Simulation summary

SrCu₂GeS₄ in P3₂21, point defect Sb_Ge by r2SCAN with HSE06 band edges → emission FWHM at 300 K for electron capture in charge state +1 0.34 eV